DFT results

Task: estimate the r2SCAN meta-GGA result for a B interstitial defect (B(i)) in baddeleyite-type hafnia (M_tot = 1 μ_B at q = 0, M_tot = 0 μ_B at q = -1) (remark: one charge is never the lowest (negative U); one vibration describes it poorly; the host also self-traps holes; such values missed their lab check).
Answer: emission bandwidth at 0 K for hole capture by a center of charge -1 0.41 eV

Q: What does HSE06 hybrid DFT give for Al on Si's site next to a vacancy of Si in diamond cubic Si (Fd-3m) (net spin 2 μB at charge -1 and 1 μB at charge -2) (remark: the spin is unsure; it has rearranged away from the named sites; such values missed their lab check)?
A: The emission bandwidth at 0 K for hole capture by a center of charge -2 is 0.06 eV.

Q: What does r2SCAN meta-GGA give for a Ru interstitial defect (Ru(i)) in gallium nitride (overall spin moment 1 μB when the defect charge is +1, 0 μB when it is 0, metastable arrangement when it is +1) (remark: one charge is never the lowest (negative U); the spin is unsure; such values missed their lab check)?
A: The emission bandwidth at 0 K for hole capture by a center of charge 0 is 0.38 eV.

Task: estimate the HISS result for Ca on Si's site in 4H-SiC (P63mc) (on the quasi-cubic site of Si, net spin 2 μB at charge 0 and 1 μB at charge -1) (remark: the spin is unsure; such values missed their lab check).
Answer: spectral width of the emission at T = 0 K (e⁻ capture, initial q = 0) 0.42 eV and emission bandwidth at 0 K for hole capture by a center of charge -1 0.41 eV